DFT results

* SrZnO2 in Pnma, interstitial Li: r2SCAN meta-GGA (remark: may include the filling of a band) binding energy of one added Li atom -1.44 eV, voltage for one added Li atom -1.44 V
* α-plumbic oxide in Pbcn, Liᵢ: r2SCAN meta-GGA binding energy of one added Li atom 3.74 eV, voltage for one added Li atom 3.74 V, volume that one added Li atom takes up 10.6 Å³, change of the cell's net moment with one Li atom added 0.00 μB
* Nb₃B₂ in P4/mbm, Liᵢ: r2SCAN meta-GGA binding energy of one added Li atom -4.86 eV, voltage for one added Li atom -4.86 V, volume that one added Li atom takes up 10.0 Å³, change of the cell's net moment with one Li atom added 0.00 μB
* Zr8CO3 in C2/m, interstitial Li: r2SCAN meta-GGA binding energy of one added Li atom -2.21 eV, voltage for one added Li atom -2.21 V, volume that one added Li atom takes up 10.2 Å³, change of the cell's net moment with one Li atom added 0.00 μB
* Ca2Nd2FeNb3O14 in P2/c, interstitial Li: r2SCAN+U (remark: 4f moments left out) binding energy of one added Li atom 1.05 eV, voltage for one added Li atom 1.05 V, volume that one added Li atom takes up 7.3 Å³, change of the cell's net moment with one Li atom added 1 μB
* Mg₂Sn₂As₃P in C2, Liᵢ: r2SCAN+rVV10 (remark: may include the filling of a band) binding energy of one added Li atom -0.01 eV, voltage for one added Li atom -0.01 V
* Al8Ge in I4/mmm, interstitial Li: r2SCAN meta-GGA (remark: sensitive to the k-mesh, with the framework broken) binding energy of one added Li atom -1.46 eV
* RuSi2 in Cmce, interstitial Li: r2SCAN meta-GGA (remark: may include the filling of a band) binding energy of one added Li atom -1.26 eV, voltage for one added Li atom -1.26 V
* MgSi₂₃ in Pm3̄n, Liᵢ: r2SCAN meta-GGA binding energy of one added Li atom 0.14 eV, voltage for one added Li atom 0.14 V, volume that one added Li atom takes up -0.3 Å³, change of the cell's net moment with one Li atom added 0.00 μB
* anti-bixbyite trizinc dinitride, Liᵢ: r2SCAN meta-GGA (remark: may include the filling of a band) binding energy of one added Li atom -0.13 eV, voltage for one added Li atom -0.13 V
* Hf2AlN MAX phase in P63/mmc, interstitial Li: r2SCAN meta-GGA binding energy of one added Li atom -0.92 eV, voltage for one added Li atom -0.92 V, volume that one added Li atom takes up 6.8 Å³, change of the cell's net moment with one Li atom added 0.00 μB
* YSi₃ in I4/mmm, Liᵢ: r2SCAN meta-GGA binding energy of one added Li atom -0.24 eV, voltage for one added Li atom -0.24 V, volume that one added Li atom takes up 12.2 Å³, change of the cell's net moment with one Li atom added 0.00 μB
* GGG garnet, Liᵢ: r2SCAN meta-GGA (remark: may include the filling of a band) binding energy of one added Li atom -1.68 eV, voltage for one added Li atom -1.68 V
* BiIn₃Te₂ in I4/mmm, Liᵢ: r2SCAN+rVV10 binding energy of one added Li atom 0.64 eV, voltage for one added Li atom 0.64 V, volume that one added Li atom takes up 16.8 Å³, change of the cell's net moment with one Li atom added 0.00 μB